According to r²SCAN on HSE06 geometries, interstitial calcium (Ca_i) in diamond cubic silicon (Fd-3m) (charge +1, spin 1/2, about C3v symmetry, nucleus: Si with 4 Si at 2.35 to 2.36 Å, 4.56 Å from the atom with the most spin, mean of 3 alike) (remark: probably depends on the cell's size; the isotropic part lacks core polarization) has an isotropic hyperfine interaction with the ²⁹Si nucleus of -31.5 MHz and an anisotropic part b of the silicon-29 hyperfine interaction (where A∥ = a + 2b) of 0.18 MHz.